First-principles data

LDA predicts that Sb2Se3 (space group Pnma) (+2% uniaxial strain along [010]) has a computed lowest direct band-gap energy E_dir of 0.678 eV. Measurements on unstrained Sb2Se3 (Pnma) find a smallest direct gap of 1.22 eV.
PBE gives ordered MgSn0.5Si0.5O3 (space group R3) an electron band mass of 0.38 m₀.